First-principles data

crystal  space group  system  method  remark  result
clean (111) surface of aluminum  -  band of the C-C stretch of CH bonded to two C (the 2nd highest in wavenumber of 4 such; 2 modes per cell) at the reacting site after the step RuCp2 → Ru(C5H5)* + C5H5*, simulation cell of 1.1 nm²  GGA-PBEsol  not checked against measurements; the product may have lower forms  infrared intensity (per cell, field normal to the surface) 0.1 km/mol
α-cristobalite SiO2(101) slab with 4.9 single Si–OH groups per square nanometer of surface  -  reaction O-BEt2* + NH3 → O-BEt(NH2)* + C2H6 (co-reactant's ligand exchange; following O-H* + BEt3 → O-BEt2* + C2H6; the grafted B is bonded to one O of the surface), simulation cell of area 1.63 nm²  r2SCAN+rVV10  charges from the smooth valence density  Bader charge of the reacting O atom at the transition state -1.51 e; Bader charge of the reacting B atom at the transition state 2.12 e; Bader charge of the reacting C atom at the transition state -0.57 e; Bader charge of the reacting N atom at the transition state -1.49 e
amorphous-phase InGaZnO4  -  Zn atom (bonded to 5 O; 3.53 Å from the defect) at an O vacancy with one H 3.4 Å away (charge -1; as H on metal; the missing O was bonded to 3 In and 1 Ga; the metals nearest to the vacant site are Ga at 1.5 Å, Zn at 1.9 Å, Ga at 2.2 Å, Zn at 3.2 Å and Ga at 3.3 Å)  LAK on r2SCAN geometries  such values missed their lab check; a learned potential made the glass; metals trap two of the electrons, and in HSE06 such forms are almost never as stable as charge +1  quadrupole coupling C_Q of ⁶⁷Zn 28.9 MHz
wurtzite gallium mononitride  P63mc, No. 186  complex formed by an arsenic-for-nitrogen substitution and a boron-for-gallium substitution, charge +1, spin 1/2, about Cs symmetry, nucleus: Ga with 3 N at 1.92 to 1.93 Å and 1 As at 2.31 Å, 2.31 Å from the atom with the most spin, mean of 2 alike  r2SCAN on HSE06 geometries  -  quadrupole coupling eQVzz/h of ⁶⁹Ga 11.4 MHz; net spin on the atom (in its Voronoi cell) 0.012 electrons
the aqueous cleavage of the Si-O bond of Si(CH3)(OH)2-OSiH3 (a cluster model of a low-k organosilicate) by water (helped by acetic acid)  -  3 further explicit waters, etchant at 1 mol/L, associative path  ωB97M-V/C-PCM//B3LYP-D4  this method missed its lab check  Gibbs energy of the reactant complex relative to the separated reactants (25 °C) 19.0 kJ/mol; Gibbs energy of the intermediate relative to the separated reactants (adduct, 25 °C) 71.5 kJ/mol; Gibbs energy of the second transition state relative to the separated reactants (Si-O breaks and 2 H transfers, 25 °C) 96.8 kJ/mol; Gibbs energy of the product complex relative to the separated reactants (25 °C) 24.6 kJ/mol
bare (10-10) facet of hexagonal wurtzite ZnO  -  surface O atom (bonded to 2 Zn, and to Mo of the adsorbate; level with the adsorbate-free surface's top heavy atom) beside intact adsorbed MoF6, θ = 0.75 nm⁻²  PBEsol ΔSCF on r2SCAN+rVV10 geometries  its lab check passed, but had no case like this; at best metastable, as a reacted form is lower; a bond of the surface opens; less sure, as electrons probably drifted into a level that the hole pulls down  core-level O 1s binding energy (from the vacuum level of the adsorbate-free surface, calibrated to one measured line) 536.70 eV; core-level O 1s binding-energy shift (relative to the substrate's own line) 1.09 eV
β-Si3N4(0001) surface terminated with 6.0 NH2 and 6.0 NH per nm²  -  band of the N-H stretch of NH bonded to Hf and Si (one mode per cell) at the reacting site after the step N-H* + N-Hf(NH2)3* → (N)2Hf(NH2)2* + NH3 (earlier: HfCl4 binds at N-H and loses Cl as HCl, then NH3 replaces the grafted group's Cl with NH2, releasing HCl (three times)), simulation cell of 1.5 nm²  rev-vdW-DF2  such values missed their lab check in r2SCAN+rVV10; the product may have lower forms  harmonic wavenumber 3344 cm-1
rutile titanium(IV) oxide  -  iridium-for-titanium substitution, charge +3, spin 1, about D2h symmetry, nucleus: Ti with 6 O at 1.91 to 2.09 Å, 3.65 Å from the atom with the most spin, mean of 4 alike  r2SCAN on HSE06 geometries  the ground state is unsure  net spin on the atom (in its Voronoi cell) 0.001 electrons
beta-gallium sesquioxide  -  antimony-for-gallium substitution, charge +1, spin 1/2, on the Ga site with 6 O at a mean 2.00 Å, about Cs symmetry, nucleus: Ga with 4 O at 1.82 to 1.86 Å, 3.37 Å from the atom with the most spin, mean of 2 alike  HSE  this charge is never the stable one  quadrupole coupling eQVzz/h of ⁶⁹Ga 17.1 MHz; field-gradient asymmetry η 0.20; net spin on the atom (in its Voronoi cell) 0.005 electrons; net s spin on the atom (in its PAW sphere) 0.002 electrons; net p spin on the atom (in its PAW sphere) 0.002 electrons; net d spin on the atom (in its PAW sphere) 0.001 electrons
hydroxylated (-111) face of monoclinic-phase HfO2 bearing 2.3 terminal and 2.3 bridging OH groups per square nanometer  -  F atom (bonded to C, and to Hf of the surface) of intact adsorbed CH2F2, θ = 0.76 nm⁻²  PBEsol ΔSCF on r2SCAN+rVV10 geometries  not checked against measurements  core-level F 1s binding-energy shift (relative to F bonded to C in gaseous CH2F2) -0.82 eV
VN/Ga0.67Sc0.33N/VN stack in short circuit ((0001)-oriented wurtzite film, N-terminated (111) electrodes)  -  8 cation layers thick, ordered alloy with zigzag minority-cation chains, rock-salt VN strained to match the film, abrupt single-domain model, interface with the polarization pointing away from it  r2SCAN+rVV10  not checked against measurements; an electrode reconstructed  areal density of contacts from the film's N to the electrode's N 3.5 per nm²; shortest length of contacts from the film's N to the electrode's N 1.42 Å; mean length of contacts from the film's N to the electrode's N 1.42 Å; areal density of contacts from the film's N to the electrode's V 3.5 per nm²; shortest length of contacts from the film's N to the electrode's V 1.79 Å; mean length of contacts from the film's N to the electrode's V 1.79 Å
cubic W (wolfram)  Pm-3n, No. 223  dissolved Be  r²SCAN  this method missed its lab check  equilibrium activation energy of diffusion as an interstitial, from its most stable site 2.97 eV